DFT results

Within HSE06, W on In's site with added H near the interface of amorphous HfO2 on amorphous In3GaZn2O8 (1.3 Å into the amorphous In3GaZn2O8 from interface 1) (remark: one site in one model; one charge is only metastable; the glass itself may hold the carrier; includes a wider rearrangement of the stack; this method missed its lab check) is found to have a thermodynamic charge-state transition energy (+2/+1) measured from the valence band top of amorphous In3GaZn2O8 of 2.37 eV.